First-principles data

With BEEF-vdW, we obtain for Au substituting for Zn in Ba2Zn2AsSbF2 [P4mm] (1 in 8) a calculated HOMO-LUMO energy gap ΔE_HL of 0.000 eV.

Calculations on a (10-10)-cut slab of Hf2Si (with a thickness of about 12 Å) with DFT (PBEsol) yield a cell parameter a of 3.681 Å, a b-axis length of 7.225 Å, a mean NN distance of 2.697 Å and a thickness between the outermost atoms of 10.83 Å.

With N12, we obtain for neutral Li at an interstitial site in haydeeite (MgH6Cu3O6Cl2) (36-atom supercell, referenced to the pure elements) (remark: doubtful: it includes the strain energy of another functional's geometry) a formation enthalpy of -1.96 eV.

With r2SCAN+D3(BJ), we obtain for monoclinic W2Se3Te [P2/m] a cell parameter a of 5.800 Å, a b-axis length of 3.356 Å and a c-axis lattice parameter of 13.43 Å.

With r2SCAN meta-GGA, we obtain for zinc blende ZnPo(110) (film thickness 11.1 Å) a surface energy per unit area of 0.25 J m-2.

Calculations on rhombohedral CoNi2Cu(11-20) [R-3m] (film thickness 6.2 Å) with EAM (force field) yield a surface energy per unit area of 2.01 J m-2.

With HSE06 hybrid DFT, we obtain for monoclinic In2B2As3Sb(010) [Cm] (film thickness 9.3 Å) a VBM depth below vacuum of 4.89 eV.

Calculations on a neutral Ir vacancy (12-fold site) in hexagonal MgIr2 [P63/mmc] (36-atom host supercell) with r2SCAN meta-GGA yield a DOS near E_F (about ±0.4 eV) of 0.658 states/eV per atom.

With r2SCAN meta-GGA, we obtain for a neutral O vacancy (site 2 of 3) in rhombohedral Mg4Zn3O7 [R3] (28-atom host supercell) an average outward displacement of the defect's nearest neighbors of -0.075 Å and a largest displacement of a host atom of 0.245 Å.

With DFT-LDA, we obtain for orthorhombic Sc2ZrNiAu2Al3(010) [Amm2] (film thickness 18.7 Å) (remark: doubtful: it includes the strain energy of another functional's geometry) a surface energy per unit area of 1.88 J m-2.

Calculations on a Br substitutional on O in B1 CaO (1-in-16 replacement) with DFT (PBEsol) (remark: doubtful: the moment doesn't fit the electron count, so bands are partly filled on this k-mesh) yield a total magnetization of the cell of 0.763 μ_B and a maximum spin magnetic moment on a single atom of 0.022 μ_B.

With r2SCAN meta-GGA, we obtain for a (001)-cut slab of Cr2TeO6 (with a thickness of about 9 Å) a maximum spin magnetic moment on a single atom of 2.879 μ_B.